Crystal & Symmetry & Case & Method & Result \\
\hline
Fe2CoPdNi2 & - & (100) film, about 11 Å thick (on the ordered crystal's own axes) & DFT-r2SCAN & DOS near EF (about ±0.2 eV) 0.779 states/eV per atom; spin polarisation near the Fermi level -65.30 %; maximum atom-resolved spin moment 3.223 μ_B \\
orthorhombic TaW2B4 & Immm, orthorhombic & - & rev-vdW-DF2 & DOS near EF (about ±0.2 eV) 0.304 states/eV per atom \\